Calculated properties

When NbTi2Sn2S10 (space group C2/m) is calculated with rVV10 (remark: without LO-TO splitting), the top zone-centre optical mode is 356 cm^-1.